Simulation summary

Within HSE06 on r2SCAN geometries, an O atom (neighbours In at 2.14 Å (which has 5 O), Zn at 2.16 Å (4 O), In at 2.23 Å (5 O), In at 2.28 Å (5 O); 2.33 Å from the defect) at interstitial H (charge 0; as H on metal; nearest metals Zn at 1.7 Å, In at 2.6 Å, In at 2.8 Å, In at 3.0 Å and Ga at 3.2 Å) in InGaZnO4 in a low-density amorphous state at 4.75 g/cm³ (remark: a learned potential made the glass; the structure isn't a minimum in HSE06; this form is never the stable one in HSE06) is found to have an isotropic ¹⁷O hyperfine coupling of -26.1 MHz, a principal ¹⁷O hyperfine value (smallest in size) of -11.6 MHz, a principal ¹⁷O hyperfine value (middle in size) of -11.9 MHz and a principal ¹⁷O hyperfine value (largest in size) of -54.8 MHz. An O atom (neighbours Zn at 1.94 Å (which has 3 O), Zn at 1.95 Å (4 O), In at 2.07 Å (6 O), Zn at 2.17 Å (5 O); 3.28 Å from the defect) at an O vacancy (charge +1; the missing O was bonded to 4 Zn; nearest metals Zn at 1.8 Å, Zn at 1.9 Å, Zn at 2.0 Å, Zn at 3.0 Å and Zn at 3.3 Å) in amorphous mixed oxide of indium, gallium and zinc in the atomic proportions 1:1:4 was studied in HSE06 on r2SCAN geometries (remark: not checked against measurements; a learned potential made the glass; it may ionize in a larger cell; this form is never the stable one in HSE06), where its isotropic ¹⁷O hyperfine coupling equals -56.3 MHz, its principal ¹⁷O hyperfine value (smallest in size) equals -50.5 MHz, its principal ¹⁷O hyperfine value (middle in size) equals -51.0 MHz and its principal ¹⁷O hyperfine value (largest in size) equals -67.5 MHz. An O atom (neighbours Ga at 1.84 Å (which has 4 O), Ga at 1.91 Å (5 O), Ga at 1.96 Å (3 O); 3.28 Å from the defect) at an O vacancy (charge +1; the missing O was bonded to 3 Ga; nearest metals Ga at 1.7 Å, Ga at 2.5 Å, Ga at 2.6 Å, Ga at 3.6 Å and Ga at 3.6 Å) in amorphous Ga2O3 was studied in r2SCAN meta-GGA (remark: not checked against measurements; a learned potential made the glass; this form is never the stable one in HSE06), where its isotropic ¹⁷O hyperfine coupling equals -78.8 MHz, its principal ¹⁷O hyperfine value (smallest in size) equals -69.2 MHz, its principal ¹⁷O hyperfine value (middle in size) equals -69.5 MHz and its principal ¹⁷O hyperfine value (largest in size) equals -97.8 MHz. An O atom (neighbours Zn at 1.97 Å (which has 4 O), In at 2.15 Å (4 O), In at 2.16 Å (5 O), In at 2.44 Å (6 O); 2.57 Å from the defect) at interstitial H (charge 0; as H on metal; nearest metals Zn at 1.8 Å, Zn at 1.9 Å, In at 2.0 Å, Zn at 2.4 Å and Ga at 3.2 Å) in amorphous mixed oxide of indium, gallium and zinc in the atomic proportions 2:1:1 was studied in HSE06 on r2SCAN geometries (remark: a learned potential made the glass; this form is never the stable one in HSE06), where its isotropic ¹⁷O hyperfine coupling equals -19.7 MHz, its principal ¹⁷O hyperfine value (smallest in size) equals -3.6 MHz, its principal ¹⁷O hyperfine value (middle in size) equals -3.7 MHz and its principal ¹⁷O hyperfine value (largest in size) equals -51.8 MHz.